Calculated properties

1. V2Ru intermetallic (space group C2/m, No. 12): DFT (r2SCAN) V 3d electron count per atom (filled states) 3.9, band center ε_3d − EF of occupied V states -2.12 eV, Ru 4d electron count per atom (filled states) 7.3, band center ε_4d − EF of occupied Ru states -3.49 eV
2. potassium calcium cadmium bromide KCaCdBr5 (space group C2/c, No. 15): r2SCAN+rVV10 size of the Ca NMR quadrupolar coupling CQ 2.10 MHz, highest ν_NQR(Ca) 0.447 MHz, main component Vzz of the EFG tensor at Cd -3.60 ×10²¹ V/m², Cd quadrupolar asymmetry parameter ηQ 0.73